DFT (r2SCAN) gives La2Pt5Al3 (Ibam) an optical dielectric constant (real part, 633 nm) of -4.4 and an imaginary dielectric function ε2(633 nm) of 15. DFT (r2SCAN) predicts that orthorhombic ruthenium diboride has an optical dielectric constant (real part, 633 nm) of 5.1 and an imaginary dielectric function ε2(633 nm) of 19. DFT (r2SCAN) predicts that Ta4MnCo (I422) has an optical dielectric constant (real part, 633 nm) of -3.0 and an imaginary dielectric function ε2(633 nm) of 28. DFT (r2SCAN) predicts that Ga2NiTa6 (P-62m) has an optical dielectric constant (real part, 633 nm) of 3.5 and an imaginary dielectric function ε2(633 nm) of 24. DFT (r2SCAN) gives AgPt2Ni (R-3m) an optical dielectric constant (real part, 633 nm) of -11 and an imaginary dielectric function ε2(633 nm) of 16. DFT (r2SCAN) gives Zn12Pt7 (Pbam) an optical dielectric constant (real part, 633 nm) of -5.5 and an imaginary dielectric function ε2(633 nm) of 9.2. r2SCAN+rVV10 gives La6GeAs3P2 (C2/m) an optical dielectric constant (real part, 633 nm) of 5.6 and an imaginary dielectric function ε2(633 nm) of 7.7. DFT (r2SCAN) gives ZrMg14Ca (P-6m2) an optical dielectric constant (real part, 633 nm) of -22 and an imaginary dielectric function ε2(633 nm) of 18. DFT (r2SCAN) predicts that ZnZr2P (Amm2) has an optical dielectric constant (real part, 633 nm) of 1.8 and an imaginary dielectric function ε2(633 nm) of 16. DFT (r2SCAN) predicts that LaCu4Ga8 (I4/mmm) has an optical dielectric constant (real part, 633 nm) of -18 and an imaginary dielectric function ε2(633 nm) of 34. DFT (r2SCAN) gives Pd6Sc5Ca (Cmmm) an optical dielectric constant (real part, 633 nm) of -5.6 and an imaginary dielectric function ε2(633 nm) of 6.1. DFT (r2SCAN) predicts that GaFe4V3 (R-3m) has an optical dielectric constant (real part, 633 nm) of 2.7 and an imaginary dielectric function ε2(633 nm) of 19. DFT (r2SCAN) predicts that Sn2Pd2Mg5 (Cmce) has an optical dielectric constant (real part, 633 nm) of -18 and an imaginary dielectric function ε2(633 nm) of 16. DFT (r2SCAN) predicts that NiCaSi (P2_13) has an optical dielectric constant (real part, 633 nm) of -2.5 and an imaginary dielectric function ε2(633 nm) of 20. DFT (r2SCAN) gives Sn2AlCaBa2 (Ibam) an optical dielectric constant (real part, 633 nm) of 13 and an imaginary dielectric function ε2(633 nm) of 17. DFT (r2SCAN) gives Pd2NbHf3 (P4/mmm) an optical dielectric constant (real part, 633 nm) of -9.9 and an imaginary dielectric function ε2(633 nm) of 15.